[r²SCAN] Sc3NiPd (P2_1/m): interband ε2 (0.5 eV) = 70, interband ε2 (0.75 eV) = 38, interband ε2 (1 eV) = 30, interband ε2 (1.25 eV) = 25, interband ε2 (1.5 eV) = 20, interband ε2 (2 eV) = 15
[r²SCAN] TbPd2Si2 (I4/mmm): interband ε2 (0.5 eV) = 35, interband ε2 (0.75 eV) = 37, interband ε2 (1 eV) = 30, interband ε2 (1.25 eV) = 19, interband ε2 (1.5 eV) = 13, interband ε2 (2 eV) = 11
[r²SCAN+rVV10] BaHfSb2 (R-3m): interband ε2 (3 eV) = 11, interband ε2 (5 eV) = 8.3
[r²SCAN] Rh4GaAs (Pmc2_1): interband ε2 (3 eV) = 15, interband ε2 (5 eV) = 7.4
[r²SCAN] Mn2Sn (P63/mmc): interband ε2 (0.5 eV) = 43, interband ε2 (0.75 eV) = 40, interband ε2 (1 eV) = 38, interband ε2 (1.25 eV) = 33, interband ε2 (1.5 eV) = 33, interband ε2 (2 eV) = 18
[r²SCAN] Sc5Se5S2 (C2/m): interband ε2 (0.5 eV) = 7.1, interband ε2 (0.75 eV) = 6.5, interband ε2 (1 eV) = 5.1, interband ε2 (1.25 eV) = 2.6, interband ε2 (1.5 eV) = 1.3, interband ε2 (2 eV) = 0.79
[r²SCAN] Ni3ZnGa2 (P4/mmm): interband ε2 (3 eV) = 7.7, interband ε2 (5 eV) = 8.5
[r²SCAN] ZrNiRhPd (Pmmm): interband ε2 (0.5 eV) = 18, interband ε2 (0.75 eV) = 20, interband ε2 (1 eV) = 21, interband ε2 (1.25 eV) = 14, interband ε2 (1.5 eV) = 16, interband ε2 (2 eV) = 32
[r²SCAN] yttrium palladium bismuthide (P6_3mc): interband ε2 (3 eV) = 15, interband ε2 (5 eV) = 8.8
[r²SCAN] Rh2FeGa (P4/mmm): interband ε2 (3 eV) = 21, interband ε2 (5 eV) = 7.0
[r²SCAN] Ir2Si (Fm-3m): interband ε2 (3 eV) = 11, interband ε2 (5 eV) = 8.6
[r²SCAN] Mg4NbRh5 (P4/mmm): interband ε2 (0.5 eV) = 94, interband ε2 (0.75 eV) = 54, interband ε2 (1 eV) = 31, interband ε2 (1.25 eV) = 28, interband ε2 (1.5 eV) = 21, interband ε2 (2 eV) = 16
[r²SCAN] ordered Ta2.5Nb0.5Sn (P-4m2): interband ε2 (3 eV) = 17, interband ε2 (5 eV) = 12
[r²SCAN] Y3Mg3RhPd2 (P-62m): interband ε2 (0.5 eV) = 92, interband ε2 (0.75 eV) = 55, interband ε2 (1 eV) = 41, interband ε2 (1.25 eV) = 25, interband ε2 (1.5 eV) = 21, interband ε2 (2 eV) = 11
[r²SCAN] SrMgAg2Sn2 (P-3m1): interband ε2 (0.5 eV) = 45, interband ε2 (0.75 eV) = 26, interband ε2 (1 eV) = 17, interband ε2 (1.25 eV) = 13, interband ε2 (1.5 eV) = 11, interband ε2 (2 eV) = 9.7
[r²SCAN] HfRhPtCu (Pmmm): interband ε2 (3 eV) = 24, interband ε2 (5 eV) = 10
[r²SCAN] Mg4Zn2Ga5 (P2/m): interband ε2 (3 eV) = 9.0, interband ε2 (5 eV) = 2.3
[r²SCAN] Ca3In2Ga (P-3m1): interband ε2 (0.5 eV) = 6.0, interband ε2 (0.75 eV) = 10, interband ε2 (1 eV) = 13, interband ε2 (1.25 eV) = 17, interband ε2 (1.5 eV) = 20, interband ε2 (2 eV) = 9.8
[r²SCAN] Au3ZnAl (Cmcm): interband ε2 (0.5 eV) = 51, interband ε2 (0.75 eV) = 61, interband ε2 (1 eV) = 30, interband ε2 (1.25 eV) = 21, interband ε2 (1.5 eV) = 22, interband ε2 (2 eV) = 14
[r²SCAN] Mg6AuIn (P4/mmm): interband ε2 (3 eV) = 6.3, interband ε2 (5 eV) = 1.6
[r²SCAN] Ca2Au3Ga (Fmmm): interband ε2 (3 eV) = 7.0, interband ε2 (5 eV) = 6.1
[r²SCAN] Mg2RuAl (P4mm): interband ε2 (0.5 eV) = 5.6, interband ε2 (0.75 eV) = 11, interband ε2 (1 eV) = 20, interband ε2 (1.25 eV) = 19, interband ε2 (1.5 eV) = 21, interband ε2 (2 eV) = 21
[r²SCAN+rVV10] LaY2AcSe4 (P2/m): interband ε2 (3 eV) = 1.2, interband ε2 (5 eV) = 6.1
[r²SCAN] CoRuP (P4/nmm): interband ε2 (0.5 eV) = 15, interband ε2 (0.75 eV) = 17, interband ε2 (1 eV) = 22, interband ε2 (1.25 eV) = 27, interband ε2 (1.5 eV) = 28, interband ε2 (2 eV) = 34